| compound | case | theory | remark | result |
|---|---|---|---|---|
| 4-layer-thick WSe$_{2}$ sheet with the atomic-plane sequence AbA BaB AcA CaC | sites lettered from the bottom, anions in capitals | LDA | not checked against measurements | lattice const. (fixed to the 1L value) 3.252 Å; electrostatic potential offset between vacuum plateaus (top minus bottom) -65.1 mV; perpendicular 2D polarization P$_{⊥}$ (positive from bottom to top) -0.576 pC/m |
| 3-layer InSe with AbbA BccB CaaC stacking | sites lettered from the bottom, anions in capitals | r2SCAN+rVV10 | - | lattice const. (fixed to the 1L value) 4.005 Å |
| anti-aligned bilayer PtSe$_{2}$ under interlayer sliding (initial stacking AbC AcB, final stacking AbC BaC) | at -2% biaxial strain, sites lettered from the bottom, anions in capitals | rev-vdW-DF2 | not checked against measurements | lattice const. (fixed to the 1L value at this strain) 3.639 Å; change in the electrostatic potential discontinuity, top-side minus bottom-side vacuum -161.9 mV; half the magnitude of the change in 2D out-of-plane polarization on switching 0.717 pC/m; 2D elastic stiffness constant C$_{11}$ of the monolayer 74.2 N/m; 2D elastic stiffness constant C$_{12}$ of the monolayer 23.8 N/m |
| a bilayer of α-In2Se3 (fourfold side down) on α-In2Se3 (fourfold side up) sliding from AcBbA BcCaB to AcBbA CaAbC stacking | under a vertical pressure of 8 GPa, sites lettered from the bottom, anions in capitals | optB86b-vdW | not checked against measurements; a layer's own planes slip at some shifts, so it may keep its form only by symmetry; the stacking is a saddle in r2SCAN+rVV10 once the layers' own planes may shear | lattice const. (fixed to the 1L value) 4.047 Å; change in the electrostatic potential discontinuity, top-side minus bottom-side vacuum 24.2 mV; half the magnitude of the change in 2D out-of-plane polarization on switching 0.107 pC/m |
| 3-layer stack of BN in Ab Bc Ca stacking | sites lettered from the bottom, anions in capitals | LDA | not checked against measurements | lattice const. (fixed to the 1L value) 2.489 Å; electrostatic potential offset between vacuum plateaus (top minus bottom) 299.0 mV; perpendicular 2D polarization P$_{⊥}$ (positive from bottom to top) 2.647 pC/m |
| anti-aligned bilayer HfSe$_{2}$ under interlayer sliding (initial stacking AbC AcB, final stacking AbC BaC) | at +4% biaxial strain, sites lettered from the bottom, anions in capitals | optB86b-vdW | not checked against measurements | lattice const. (fixed to the 1L value at this strain) 3.878 Å; change in the electrostatic potential discontinuity, top-side minus bottom-side vacuum -90.7 mV; half the magnitude of the change in 2D out-of-plane polarization on switching 0.401 pC/m; 2D elastic stiffness constant C$_{11}$ of the monolayer 56.9 N/m; 2D elastic stiffness constant C$_{12}$ of the monolayer 6.0 N/m |
| parallel bilayer MoSe$_{2}$ on the sliding pathway with initial state AbA BcB and final state AbA CaC | at -2% biaxial strain, sites lettered from the bottom, anions in capitals | optB86b-vdW | not checked against measurements | lattice const. (fixed to the 1L value at this strain) 3.225 Å; change in the electrostatic potential discontinuity, top-side minus bottom-side vacuum 88.6 mV; half the magnitude of the change in 2D out-of-plane polarization on switching 0.392 pC/m; 2D elastic stiffness constant C$_{11}$ of the monolayer 135.6 N/m; 2D elastic stiffness constant C$_{12}$ of the monolayer 28.2 N/m |
| a parallel bilayer of MoS2 sliding from AbA BcB to AbA CaC stacking | at +4% biaxial strain, sites lettered from the bottom, anions in capitals | LDA | not checked against measurements | lattice const. (fixed to the 1L value at this strain) 3.245 Å; change in the electrostatic potential discontinuity, top-side minus bottom-side vacuum 203.0 mV; half the magnitude of the change in 2D out-of-plane polarization on switching 0.899 pC/m; sliding energy barrier 22.86 meV per unit cell; areal sliding energy barrier 2.507 meV Å⁻²; maximum interlayer shear stress 685 MPa |
| untwisted (0°) bilayer of PtSe$_{2}$ atop ZrS$_{2}$ under in-plane interlayer translation from AbC AbC to AbC BcA | sites lettered from the bottom, anions in capitals, strained to a common lattice | LDA | not checked against measurements | lattice constant 3.643 Å; change in the electrostatic potential discontinuity, top-side minus bottom-side vacuum 105.8 mV; half the magnitude of the change in 2D out-of-plane polarization on switching 0.469 pC/m; sliding barrier (out of AbC AbC stacking) 41.78 meV per unit cell; sliding barrier per area (out of AbC AbC stacking) 3.636 meV/Å²; sliding barrier (out of AbC BcA stacking) 4.90 meV per unit cell |
| antiparallel bilayer of SnS2 on GaS sliding from AbbA BaC to AbbA CbA stacking | sites lettered from the bottom, anions in capitals, strained to a common lattice | LDA | not checked against measurements | lattice constant 3.572 Å; change in the electrostatic potential discontinuity, top-side minus bottom-side vacuum 17.6 mV; half the magnitude of the change in 2D out-of-plane polarization on switching 0.078 pC/m; sliding barrier (out of AbbA CbA stacking) 16.47 meV per unit cell; sliding barrier per area (out of AbbA CbA stacking) 1.491 meV/Å²; sliding barrier (out of AbbA BaC stacking) 14.99 meV per unit cell |
| stack of MoSe2, MoSe2 and WSe2 (bottom to top) in AbA BaB CbC stacking | sites lettered from the bottom, anions in capitals, strained to a common lattice | optB86b-vdW | not checked against measurements | lattice constant 3.293 Å; layer-layer binding energy per vdW interface 25.14 meV Å⁻²; electrostatic potential offset between vacuum plateaus (top minus bottom) 91.7 mV; perpendicular 2D polarization P$_{⊥}$ (positive from bottom to top) 0.812 pC/m |
| a parallel bilayer of WS2 sliding from AbA BcB to AbA CaC stacking | at -4% biaxial strain, sites lettered from the bottom, anions in capitals | rev-vdW-DF2 | not checked against measurements | lattice const. (fixed to the 1L value at this strain) 3.043 Å; change in the electrostatic potential discontinuity, top-side minus bottom-side vacuum 92.9 mV; half the magnitude of the change in 2D out-of-plane polarization on switching 0.411 pC/m; 2D elastic stiffness constant C$_{11}$ of the monolayer 203.2 N/m; 2D elastic stiffness constant C$_{12}$ of the monolayer 40.4 N/m |
| a bilayer of H-MoSTe (Te-Mo-S from the bottom) on WSe2 sliding from AbA BcB to AbA CaC stacking | sites lettered from the bottom, anions in capitals, strained to a common lattice | rev-vdW-DF2 | not checked against measurements | lattice constant 3.319 Å; change in the electrostatic potential discontinuity, top-side minus bottom-side vacuum 76.2 mV; half the magnitude of the change in 2D out-of-plane polarization on switching 0.337 pC/m |
| bilayer of MoSSe (S-Mo-Se from the bottom) on MoSSe (Se-Mo-S from the bottom) sliding from AbA BcB to AbA CaC stacking | sites lettered from the bottom, anions in capitals | rev-vdW-DF2 | not checked against measurements | lattice const. (fixed to the 1L value) 3.228 Å; change in the electrostatic potential discontinuity, top-side minus bottom-side vacuum 151.0 mV; half the magnitude of the change in 2D out-of-plane polarization on switching 0.669 pC/m; 2D elastic stiffness constant C$_{11}$ of the monolayer 126.2 N/m; 2D elastic stiffness constant C$_{12}$ of the monolayer 28.2 N/m |
| three-layer MoS$_{2}$/WS$_{2}$/WS$_{2}$ vdW heterostack with MoS$_{2}$ at the bottom and stacking order AbA-BaB-AcA | sites lettered from the bottom, anions in capitals, strained to a common lattice | LDA | not checked against measurements | lattice constant 3.127 Å; electrostatic potential offset between vacuum plateaus (top minus bottom) -37.6 mV; perpendicular 2D polarization P$_{⊥}$ (positive from bottom to top) -0.333 pC/m |
| bilayer of α-In2Se3-type In2S3 (fourfold side down) sliding from AbBcA BaAcB to AbBcA CbBaC stacking | sites lettered from the bottom, anions in capitals | rev-vdW-DF2 | not checked against measurements; a layer's own planes slip at some shifts, so it may keep its form only by symmetry | lattice const. (fixed to the 1L value) 3.891 Å |
| 1L CuInP$_{2}$S$_{6}$ (CuInP$_{2}$S$_{6}$ structure type) | at +1% biaxial strain, relaxed from a polar start, dipole pointing up | PBEsol | not checked against measurements | lattice constant 6.109 Å; thickness measured from the bottom atomic plane to the top atomic plane 3.34 Å; perpendicular 2D polarization P$_{⊥}$ (positive from bottom to top) 3.760 pC/m; ΔV (vacuum above minus vacuum below) 0.425 V; mean in-plane 2D stress (positive if tensile) 0.85 N/m |
| 3-layer GaSe with AbbA BccB CaaC stacking | sites lettered from the bottom, anions in capitals | optB86b-vdW | not checked against measurements | lattice const. (fixed to the 1L value) 3.773 Å; layer-layer binding energy per vdW interface 18.71 meV Å⁻²; electrostatic potential offset between vacuum plateaus (top minus bottom) -47.2 mV; perpendicular 2D polarization P$_{⊥}$ (positive from bottom to top) -0.418 pC/m |
| 4-layer stack of H-MoTe2 in AbA BcB AbA BcB stacking | sites lettered from the bottom, anions in capitals | r2SCAN+rVV10 | - | lattice const. (fixed to the 1L value) 3.536 Å |
| bilayer of WSSe (Se-W-S from the bottom) on WSe2 sliding from AbA BaB to AbA CbC stacking | sites lettered from the bottom, anions in capitals, strained to a common lattice | r2SCAN+rVV10 | not checked against measurements | lattice constant 3.268 Å; WSe$_{2}$ layer biaxial strain -1.06 %; biaxial strain of the WSSe (Se-W-S from the bottom) layer 0.97 %; magnitude of the electrostatic potential step across a lone WSSe layer on this lattice 0.706 V; change in the electrostatic potential discontinuity, top-side minus bottom-side vacuum 6.1 mV; half the magnitude of the change in 2D out-of-plane polarization on switching 0.027 pC/m |
| 4-layer stack of MoSi2N4 in AbBcBbA BcCaCcB AbBcBbA BcCaCcB stacking | sites lettered from the bottom, anions in capitals | rev-vdW-DF2 | not checked against measurements | lattice const. (fixed to the 1L value) 2.903 Å; layer-layer binding energy per vdW interface 22.92 meV Å⁻²; electrostatic potential offset between vacuum plateaus (top minus bottom) 136.0 mV; perpendicular 2D polarization P$_{⊥}$ (positive from bottom to top) 1.204 pC/m |
| bilayer of WSSe (S-W-Se from the bottom) on MoSe2 sliding from AbA BcB to AbA CaC stacking | sites lettered from the bottom, anions in capitals, strained to a common lattice | LDA | not checked against measurements | lattice constant 3.216 Å; change in the electrostatic potential discontinuity, top-side minus bottom-side vacuum 166.2 mV; half the magnitude of the change in 2D out-of-plane polarization on switching 0.736 pC/m; sliding barrier (out of AbA BcB stacking) 23.55 meV per unit cell; sliding barrier per area (out of AbA BcB stacking) 2.630 meV/Å²; activation energy for sliding away from AbA CaC stacking 15.84 meV per unit cell |
| antiparallel bilayer of boron phosphide on WS2 sliding from AbA Ba to AbA Cb stacking | sites lettered from the bottom, anions in capitals, strained to a common lattice | rev-vdW-DF2 | not checked against measurements | lattice constant 3.190 Å; change in the electrostatic potential discontinuity, top-side minus bottom-side vacuum 135.0 mV; half the magnitude of the change in 2D out-of-plane polarization on switching 0.598 pC/m |
| anti-aligned bilayer PtS$_{2}$ under interlayer sliding (initial stacking AbC AcB, final stacking AbC BaC) | at -2% biaxial strain, sites lettered from the bottom, anions in capitals | r2SCAN+rVV10 | not checked against measurements | lattice const. (fixed to the 1L value at this strain) 3.457 Å; change in the electrostatic potential discontinuity, top-side minus bottom-side vacuum -176.0 mV; half the magnitude of the change in 2D out-of-plane polarization on switching 0.779 pC/m; binding energy between the layers 19.38 meV Å⁻²; sliding energy barrier 19.35 meV per unit cell; areal sliding energy barrier 1.870 meV Å⁻² |